According to PET-OMat-S (machine-learned potential), NbZr2HfO8 in P-4m2, No. 115 has a bulk modulus B of 166 GPa. At the PET-MAD-S 1.6 (machine-learned potential) level, ordered Mg0.5Hg0.5S in R3m, No. 160 shows a bulk modulus B of 56 GPa. According to PET-OMat-S (machine-learned potential), ordered In0.75Ga0.25Sb in P-43m, No. 215 has a bulk modulus B of 37 GPa. At the PET-MAD-S 1.6 (machine-learned potential) level, ordered Ta0.5Nb0.5Al2 in P2, No. 3 shows a bulk modulus B of 120 GPa.